BEEF-vdW run on Co2CrS4 [P-42m] (remark: doubtful: it relaxed to a cell whose proportions differ from the given one's by over 8%) finished: ΔEf = -0.50 eV/atom
GGA-PBEsol run on PtTeSe [P3m1, No. 156] (remark: doubtful: it relaxed to a cell whose proportions differ from the given one's by over 8%) finished: N(E) within ~0.2 eV of EF = 0.347 states/eV per atom, Fermi velocity averaged over the Fermi surface = 5.217 10⁵ m/s, direction-averaged Drude plasma frequency = 3.970 eV, intraband plasma energy for polarisation parallel to the basal plane = 4.109 eV, ħω_p,c = 3.674 eV, direction-averaged resistivity scaling figure of merit (ρ0λ) = 20.11 10⁻¹⁶ Ω m²
GGA-PBEsol run on BaBePH [P3m1] finished: ε(0) = 14.7
r²SCAN run on KBr2 [R-3m] finished: computed lowest direct bandgap = 2.276 eV
GGA-PBEsol run on SrLaSi2 [Pmc21, No. 26] finished: volume = 25.5 Å³ per atom
r2SCAN+SOC run on YWF6 [Fm-3m, No. 225] finished: ΔEf = -3.08 eV/atom
r²SCAN run on layered perovskite K2SrTa2O7, external pressure of 9 GPa finished: dilatation ΔV/V = -6.602 %
rVV10 run on ZnPd2In [Fm-3m] finished: ΔEf = -0.47 eV/atom
PET-OMAD-S (machine-learned potential) run on ordered CdTe0.5Se0.5 [P-4m2, No. 115] finished: bulk modulus B0 = 45 GPa
r²SCAN run on AuCdAlTe3 [Cm] finished: minimum optical phonon frequency ω_min at the Γ point (imaginary modes negative) = 20.86 cm⁻¹
r²SCAN run on Ba2Sc2O5 [C2/m, No. 12], fixed Ba2In2O5 cell finished: minimum optical phonon frequency ω_min at the Γ point (imaginary modes negative) = 80.75 cm⁻¹, ⟨ε∞⟩ = 3.813, long-wavelength index of refraction (isotropic average) = 1.953
r2SCAN+D3(BJ)-ATM run on RbO [Cmce, No. 64] finished: ΔEf = -1.17 eV/atom; vs measured: RbO (Immm): formation enthalpy = -1.223 eV/atom (298 K)
GGA-PBEsol run on MgSbTe2Br [C2/m, No. 12] finished: volume = 30.6 Å³ per atom
HISS run on TiPd7 [Fm-3m, No. 225], +1.5% equibiaxial strain in (001) finished: volume = 15.0 Å³ per atom
GW (G0W0@r2SCAN) run on BaSr3Mg2P4 [Cm, No. 8] finished: computed lowest direct bandgap = 2.217 eV
GGA-PBEsol run on GdSnS [P4/nmm, No. 129] finished: ΔEf = -1.15 eV/atom
PET-OMAD-S (machine-learned potential) run on Be3Hg2ZnS6 [P3m1] finished: Voigt–Reuss–Hill shear modulus = 35.18 GPa, polycrystalline Young's modulus (Hill) = 91.00 GPa, C11 = 107.1 GPa, C12 = 48.06 GPa, C13 = 44.65 GPa, C33 = 188.8 GPa
PET-MAD-S 1.6+D3(BJ) (machine-learned potential) run on Zn2AgInTe4 [I-42m] finished: ΔEf = -0.45 eV/atom
GAM run on Li2TlBiO4 [I-42m, No. 121] (remark: doubtful: it relaxed to a cell whose proportions differ from the given one's by over 8%) finished: ε(0) = 16.1
PET-OMat-S (machine-learned potential) run on Ag2SnSSe2 [Cmc21, No. 36] finished: Voigt–Reuss–Hill shear modulus = 12.20 GPa, polycrystalline Young's modulus (Hill) = 33.37 GPa, Poisson's ratio (Hill) = 0.368, vL (polycrystal) = 3.319 km s⁻¹, transverse sound velocity vt of the polycrystalline aggregate = 1.516 km s⁻¹, Debye temperature from elastic wave velocities = 168.9 K
GGA-PBEsol run on Sc3N2 [R-3m, No. 166] finished: ΔEf = -1.67 eV/atom
r²SCAN run on Cu2In [P4/nmm] finished: intrinsic resistivity at 300 K = 5.4 μΩ-cm
MACE-MPA-0 (machine-learned potential) run on CsRbH2S2 [Pm] finished: ΔEf = -0.83 eV/atom
SevenNet-0 (machine-learned potential) run on K3O4Br [I4/mmm, No. 139] (remark: without LO-TO splitting) finished: maximum zone-center phonon frequency (no LO-TO splitting) = 1179 cm⁻¹